First-principles data

- PbBiTe4 (R-3m), temperature: 600, bands: hse06, carriers: holes, doping: 19: phonons at Γ and the response to a field (r2SCAN+rVV10) polar phonon's effective energy 15 meV
- PbAl2Te4 (Pccn), temperature: 600, bands: hse06, carriers: holes, doping: 19: phonons at Γ and the response to a field (r2SCAN) polar phonon's effective energy 9 meV